{"formula": "clean TiN(100)", "case": "one impact of a neutral 25 eV Ar atom, normal incidence, impact line 0.63 Å from a top N atom and 1.49 Å from a Ti atom 0.2 Å below the top, slab at 0 K", "xc": "r2SCAN molecular dynamics", "remark": "one trajectory, not a mean", "kinetic energy of the atoms that stay (at the run's end, after 424 fs) [eV]": 5.09, "gain in potential energy (at the run's end, after 424 fs) [eV]": 5.28, "energy carried off by the damping that stands for the surrounding solid (at the run's end, after 424 fs) [eV]": 10.22}
{"formula": "freestanding monolayer h-BN", "case": "one impact of a neutral 25 eV Ar atom, incident along the normal, on a line that passes 0.71 Å from B at the top and 0.73 Å from N at the top, slab at 0 K", "xc": "r2SCAN molecular dynamics", "remark": "one trajectory, not a mean", "kinetic energy of the atoms that stay (at the run's end, after 192 fs) [eV]": 11.04, "gain in potential energy (at the run's end, after 192 fs) [eV]": 11.03, "energy carried off by the damping that stands for the surrounding solid (at the run's end, after 192 fs) [eV]": 1.98}